Simulation summary

We ran HSE12 on CuCoRu in P-3m1, trigonal and found that its density of states within about 0.2 eV of the Fermi level is 0.305 states/eV per atom, its spin polarisation near the Fermi level is -18.39 % and its largest spin moment on one atom is 2.132 μB.
When a Cu2LaP2(100) slab in I4/mmm, tetragonal (t_film = 11.6 Å) is calculated with DFT (LDA), the density of states within about 0.2 eV of the Fermi level is 0.296 states/eV per atom.
We ran DFT-PBEsol on an IrRuSc2(110) slab in Fm-3m, cubic (t_film = 6.7 Å) and found that its density of states within about 0.2 eV of the Fermi level is 1.000 states/eV per atom.
We ran DFT-HSE06 on a Cu2RhBa(11-20) slab in R-3m, rhombohedral (t_film = 8.5 Å) and found that its density of states within about 0.2 eV of the Fermi level is 0.385 states/eV per atom.
When a thin film exposing the (010) face of Al7Ga2W2 (slab thickness of about 12 Å, surface indexed in the ordered cell) is calculated with LDA (VWN), the density of states within about 0.2 eV of the Fermi level is 0.528 states/eV per atom.
When Ag4Al3 in R-3m is calculated with r2SCAN+rVV10, the density of states within about 0.2 eV of the Fermi level is 0.242 states/eV per atom.
When the (10-10) surface of WMoC in P-3m1 (7.9 Å film) is calculated with r2SCAN+SOC, the density of states within about 0.2 eV of the Fermi level is 0.617 states/eV per atom.
When the (110) surface of SrAg3Ga2 in C2/m (8.2 Å film) is calculated with DFT-HSE06, the density of states within about 0.2 eV of the Fermi level is 0.453 states/eV per atom.
When the (0001) surface of CrRh2 in P63/mmc (12.7 Å film) is calculated with SCAN+rVV10, the density of states within about 0.2 eV of the Fermi level is 0.716 states/eV per atom.
We ran DFT-PBEsol on a Cu2NiSi(100) slab in I-4m2, tetragonal (t_film = 3.6 Å) (remark: doubtful) and found that its density of states within about 0.2 eV of the Fermi level is 0.440 states/eV per atom.
We ran DFT-r2SCAN on a thin film exposing the (001) face of Ga2Ti (t ≈ 12 Å, outermost Ga atoms replaced with Ge) and found that its density of states within about 0.2 eV of the Fermi level is 0.474 states/eV per atom.
We ran DFT-PBEsol on Zn3Zr2 in Cmcm, orthorhombic and found that its density of states within about 0.2 eV of the Fermi level is 0.987 states/eV per atom, its shear modulus (Hill average) is 45.98 GPa, its Young's modulus (Hill average) is 121.1 GPa, its Poisson's ratio (Hill average) is 0.317, its longitudinal speed of sound in a polycrystal is 4.853 km/s and its transverse speed of sound in a polycrystal is 2.512 km/s.
We ran DFT-PBEsol on a GaPtZr4(100) slab in I422, tetragonal (t_film = 10.0 Å) and found that its density of states within about 0.2 eV of the Fermi level is 1.235 states/eV per atom.
We ran HSE12s on a VLaN2(10-10) slab in P3_121, trigonal (t_film = 6.4 Å) and found that its density of states within about 0.2 eV of the Fermi level is 0.262 states/eV per atom, its spin polarisation near the Fermi level is 13.27 % and its largest spin moment on one atom is 1.180 μB.
When an Al6Au3Co(11-20) slab in P3m1, trigonal (t_film = 6.3 Å) is calculated with DFT-PBEsol (remark: doubtful), the density of states within about 0.2 eV of the Fermi level is 0.464 states/eV per atom.
We ran r2SCAN+SOC on the (110) surface of B19 TiPt in Pmma (8.2 Å film) and found that its density of states within about 0.2 eV of the Fermi level is 0.748 states/eV per atom.
When the (110) surface of Nb8Au in I4/mmm (13.7 Å film) is calculated with DFT (LDA), the density of states within about 0.2 eV of the Fermi level is 1.163 states/eV per atom.
When a PdZrSi(10-10) slab in P-62m, hexagonal (t_film = 11.4 Å) is calculated with DFT-PBEsol, the density of states within about 0.2 eV of the Fermi level is 0.653 states/eV per atom.
We ran HISS on an AlCoIrHf(110) slab in F-43m, cubic (t_film = 4.3 Å) and found that its density of states within about 0.2 eV of the Fermi level is 0.289 states/eV per atom, its spin polarisation near the Fermi level is 15.72 % and its largest spin moment on one atom is 1.708 μB.
We ran DFT-r2SCAN on a Ru3GeSi2(110) slab in P4/mmm, tetragonal (t_film = 4.2 Å) and found that its density of states within about 0.2 eV of the Fermi level is 0.711 states/eV per atom.
When a Sn2Ga3FeSc3(10-10) slab in P-62m, hexagonal (t_film = 18.0 Å) is calculated with DFT-PBEsol, the density of states within about 0.2 eV of the Fermi level is 0.522 states/eV per atom.
When the (001) surface of Ca2W2N5 in C2/m (22.8 Å film) is calculated with vdW-DF3-opt2, the density of states within about 0.2 eV of the Fermi level is 0.269 states/eV per atom.
When the (110) surface of Ca2AgIn in Fm-3m (5.3 Å film) is calculated with v2-sregTM (remark: doubtful), the density of states within about 0.2 eV of the Fermi level is 0.525 states/eV per atom.
When ZrHfN2 in P-6m2, hexagonal is calculated with DFT-r2SCAN, the density of states within about 0.2 eV of the Fermi level is 0.257 states/eV per atom.
When Ga2AuPt in Pmc2_1, orthorhombic is calculated with DFT-PBEsol, the density of states within about 0.2 eV of the Fermi level is 0.278 states/eV per atom, the shear modulus (Hill average) is 41.08 GPa, the Young's modulus (Hill average) is 111.7 GPa, the Poisson's ratio (Hill average) is 0.360, the longitudinal speed of sound in a polycrystal is 3.742 km/s and the transverse speed of sound in a polycrystal is 1.751 km/s.
We ran r2SCAN+D3(BJ)-ATM on MoV3 in Cmcm, orthorhombic and found that its density of states within about 0.2 eV of the Fermi level is 1.277 states/eV per atom.
When vanadium monoboride (VB) in Pnma, orthorhombic is calculated with DFT (LDA), the density of states within about 0.2 eV of the Fermi level is 0.284 states/eV per atom.
We ran DFT (LDA) on a (100)-oriented surface of vanadium sesquioxide (V2O3) in C2/m, monoclinic (t_film = 9.9 Å) and found that its density of states within about 0.2 eV of the Fermi level is 0.531 states/eV per atom.
When Y2SbTe in P4/mmm, tetragonal is calculated with DFT-PBEsol, the density of states within about 0.2 eV of the Fermi level is 0.370 states/eV per atom, the mean Fermi velocity is 7.232 10⁵ m/s, the shear modulus (Hill average) is 37.62 GPa, the Young's modulus (Hill average) is 95.32 GPa, the elastic constant C11 is 114.7 GPa and the elastic constant C12 is 72.12 GPa.
We ran DFT-HSE06 on an InIr4Se8(001) slab in F-43m, cubic (t_film = 15.9 Å) and found that its density of states within about 0.2 eV of the Fermi level is 0.386 states/eV per atom.
We ran DFT-PBEsol on NiCoIn2Sb2 in R3m, rhombohedral and found that its density of states within about 0.2 eV of the Fermi level is 0.359 states/eV per atom, its shear modulus (Hill average) is 43.24 GPa, its Young's modulus (Hill average) is 113.6 GPa, its elastic constant C11 is 156.8 GPa, its elastic constant C12 is 72.03 GPa and its elastic constant C13 is 76.17 GPa.
We ran DFT-PBEsol on a Ni2Ta3(110) slab in I4/mmm, tetragonal (t_film = 8.9 Å) and found that its density of states within about 0.2 eV of the Fermi level is 1.125 states/eV per atom.